Simulation summary

| compound | space group | case | method | calculated band gap [eV] | measured |
|---|---|---|---|---|---|
| ordered Cs0.5K0.5ClO4 | P21/m | - | r2SCAN | 6.5 | - |
| ordered In1.5Al0.5O3 | R-3 | - | r²SCAN+rVV10 | 2.4 | - |
| Bi8CoIn7O24 | P1 | ISPIN = 1 | r²SCANh | 3.2 | - |
| PtZnGe | F-43m | - | r2SCAN | 0.0 | - |
| rock-salt ScN | Fm-3m | - | DD-RSH-CAM | 0.9 | band gap = 0.9 eV |
| CaIrBe | P4/nmm | - | r²SCAN+rVV10 | 0.0 | - |
| Ba12FeRu3O28 | P1 | - | HSE06 | 0.3 | - |
| Ca7CuPd8Te8O48 | P-1 | - | r²SCANh | 2.0 | - |